Simulation summary

Formula	Symmetry	System	Theory	Remark	Substitution energy [eV]
PdAl2	Fm-3m	Pb substituting for Al, 1 in 32	HSE06	doubtful	1.16
Ba6IrPt2	R-3	Cu substituting for Ir, 1 in 4	LDA	doubtful: it includes the strain energy of another functional's geometry	0.30